Computed values

Crystal	Symmetry	System	Functional	Remark	Result
OH adsorbed on Si-terminated CoSi2(111) precovered with 9.9 N per nm²	-	surface cell area 1.12 nm²	r2SCAN+rVV10//rev-vdW-DF2	the same calculation in rev-vdW-DF2 missed its lab check on clean surfaces; the surface itself rearranges; the layer rearranges into a higher form than its reference, and a lower one may exist; may include a further rebuilding of the surface	formation energy relative to H2O(g) and H2(g) -2.12 eV; change in adsorbate binding energy from the clean surface (positive = weakened, negative = strengthened) -1.29 eV
wurtzite GaN	P63mc	B on Ga's site next to Be on Ga's site, in its lowest form at each charge	DD-r2SCAN	the pair may not be bound; not checked against measurements	acceptor level (0/−1) above Ev 1.18 eV; pressure coefficient of ε(0/-1) − EV -23 meV/GPa; pressure coefficient of EC − ε(0/-1) 61 meV/GPa